Computed values

At the r2SCAN ΔSCF on r2SCAN+rVV10 geometries level, a surface Ta atom (bonded to 10 Ta, and to In of the adsorbate; level with the adsorbate-free surface's top heavy atom; one of 3 alike) beside reacted InMe3 (split into CH3In (on Ta) and 2 × CH3 (on Ta)) on clean (110) surface of tantalum (coverage 0.81 per nm²) (remark: its lab check passed, but had no case like this; other products may be lower) shows a BE(Ta 4f7/2) relative to the Fermi edge with single-line experimental calibration of 21.86 eV, a Ta 4f7/2 core-level shift with respect to the substrate line of 0.29 eV, an initial-state component of the Ta 4f7/2 binding energy shift with respect to the substrate line of 0.38 eV and a relaxation contribution to the Ta 4f7/2 chemical shift with respect to the substrate peak of -0.09 eV.